{"compound": "amorphous InGaZnO4 of low density (5.53 g/cm³)", "system": "O atom (bonded to 1 In, 2 Ga and 1 Zn; 3.93 Å from the defect) at an O vacancy holding two H (charge +2; as one H on metal and a hydroxyl; the missing O was bonded to 2 In and 1 Zn; nearest metals In at 2.1 Å, In at 2.1 Å, Zn at 2.6 Å, Zn at 3.6 Å and Zn at 3.6 Å)", "method": "r2SCAN", "remark": "not checked against measurements; a learned potential made the glass; without the cell's charged background, about 0.2 eV higher per unit of positive charge; with the core hole its sign may differ", "initial-state O 1s binding-energy shift (relative to its element's mean in the defect-free film) [eV]": 0.10, "initial-state O 1s binding-energy shift (relative to the same atom without the defect) [eV]": 0.17}